First-principles data

Task: estimate the PET-OMat-S (machine-learned potential) result for Mg$_4$Nb$_2$Pd$_3$Au$_3$ (space group I4/mmm) (remark: doubtful: the cell and its end members may not have kept one structure).
Answer: ΔE$_{mix}$ vs. P4/mmm Mg$_2$NbPd$_3$ and P4/mmm Mg$_2$NbAu$_3$ -7.353 meV atom⁻¹